Computed values

[PBEsol on r2SCAN geometries] substitutional beryllium on an nickel site in a-Ni₅₀Ta₅₀, averaged over sites (remark: not checked against measurements; a learned potential made the glass; only 2 sites gave a value; sites were chosen for an easy hop of the host's atom): binding energy to a neighbouring Ni vacancy (positive if they attract) = -0.18 eV, barrier to hop into a neighbouring Ni vacancy = 1.60 eV
[LAK on r2SCAN geometries] In-Ga-Zn oxide (amorphous, 5:1:3 metal atomic ratio), O atom (bonded to 3 In and 1 Zn; 3.59 Å from the defect) at interstitial H (charge -1; as a hydroxyl; nearest metals In at 2.5 Å, In at 2.5 Å, Zn at 2.5 Å, In at 2.6 Å and In at 2.7 Å) (remark: such values missed their lab check; a learned potential made the glass; it may ionize in a larger cell; metals trap two of the electrons, and in HSE06 such forms are almost never as stable as charge +1; includes a lasting rearrangement of the glass): quadrupole coupling C_Q of ¹⁷O = -2.33 MHz
[LAK with a full core hole on r2SCAN geometries] In-Ga-Zn oxide (amorphous, 3:1:2 metal atomic ratio), O atom (neighbours Zn at 1.91 Å (which has 4 O), In at 2.04 Å (5 O), In at 2.11 Å (5 O)), melt-quench model no. 5, without defects, 1 eV smearing, energy calibration from the experimental ZnO peak position (remark: not checked against measurements; a learned potential made the glass): peak cross-section of the O K-edge absorption (1st of 3 peaks) = 0.93 Mb, peak cross-section of the O K-edge absorption (2nd of 3 peaks) = 0.81 Mb, peak cross-section of the O K-edge absorption (3rd of 3 peaks) = 0.58 Mb
[r²SCAN] TaN (tantalum nitride) (P-6m2), decohesion at a (10-10) layer of vanadium atoms substituting for tantalum, WC-type structure, 2.95 V per nm² or 1 per 4 primitive cells of the plane, neutral cell, cut between atomic planes 1.70 Å apart, with N outermost on one side and Ta on the other, with V in the crystal before cleaving (remark: r2SCAN probably overstates the clean faces' magnetism): Bader charge of V = 1.25 e, shortest V-N distance = 2.196 Å, expansion normal to the sheet = -0.05 Å
[LAK with a full core hole on r2SCAN geometries] amorphous Ga-Zn-O with Ga:Zn = 1:2, O atom (of a hydroxyl; neighbours Zn at 2.01 Å (which has 4 O), Zn at 2.04 Å (4 O), Zn at 2.05 Å (4 O); H at 0.969 Å; 0.97 Å from the defect) at interstitial H (charge +1; as a hydroxyl; nearest metals Zn at 2.4 Å, Zn at 2.5 Å, Zn at 2.6 Å, Zn at 3.2 Å and Zn at 3.2 Å) (remark: such values missed their lab check; a learned potential made the glass): shift of the onset of the O K-edge absorption (relative to the same atom without the defect) = 1.63 eV, shift of the centroid of the O K-edge absorption (relative to the same atom without the defect) = 0.81 eV
[PBEsol on HSE06 geometries] argutite (germanium dioxide), Al–N defect pair (AlGe–NO), charge +1, spin 1/2, about C1 symmetry, nucleus: O with 3 Ge at 1.88 to 1.92 Å, 2.98 Å from the atom with the most spin (remark: this charge is never the stable one): isotropic ¹⁷O hyperfine coupling a = -1.77 MHz, axial ¹⁷O hyperfine coupling b (A∥ = a + 2b) = -1.99 MHz, quadrupole coupling eQVzz/h of ¹⁷O = 7.73 MHz, net spin on the atom (in its Voronoi cell) = 0.012 electrons
[r2SCAN+rVV10] clean (001) face of TiSi₂ in the C54 structure, O atom (in CH3O; bonded to C, and to Ti of the surface) of reacted SiMe3(OMe) (split into C3H9Si (on Si and Ti) and CH3O (on Ti)), at a coverage of 0.64/nm² (remark: the thin slab distorts; the surface is metastable, as it has a lower form; other products may be lower): bond length O-C = 1.39 Å, bond length O-Ti (to the surface) = 1.81 Å, height above the adsorbate-free surface's top heavy atom = 1.9 Å
[r2SCAN+rVV10] one Re atom on free-standing monolayer 1H-MoS₂ with O substituting both S atoms of one column (remark: not checked against measurements): barrier to pass through the sheet from its deepest site = 3.33 eV